First-principles data

DFT (LDA) predicts that ordered TiAgCuAl0.5Ga0.5 [P-4m2] (remark: doubtful: it includes the strain energy of another functional's geometry) has a formation energy referenced to the F-43m phases of TiAgCuAl and TiAgCuGa of -2.227 meV atom⁻¹.